Calculated properties

Crystal & Space group & Functional & Electronic density of states near the Fermi level (within about 0.4 eV) [states/eV per atom] \\
\hline
Mg2Pt9Au & P4/mmm & rev-vdW-DF2 & 0.797 \\
Ba1 In9 Ir2 & P6/mmm & HSE06 hybrid DFT & 0.163 \\
B2 Mo1 V1 & Pm & DFT (PBEsol) & 0.451 \\
ordered PtSe0.25S1.25Te0.5 & P1 & r2SCAN+SOC & 0.205 \\